Q: What does GGA-PBEsol give for the CsF5Pb2(100) surface (I4/mmm, tetragonal) (9.4 Å thin film) (remark: doubtful: the cells may differ in a second way, such as a distortion that only some of them made, so their differences needn't come from the stated change)?
A: The IP is 5.7 eV.

Measurements on LaO3V (phase not stated) find an ordered moment of 1.3 μB (for V, C-type antiferromagnetic phase, approximate).
Task: estimate the vdW-DF-cx result for LaO3V (R-3c, rhombohedral) (remark: not the ground state).
Answer: density of states N(E) averaged over approximately E_F ± 0.4 eV 0.485 states/eV per atom, spin polarisation of the electronic states near the Fermi level 89.95 % and maximum spin magnetic moment on a single atom 1.716 μB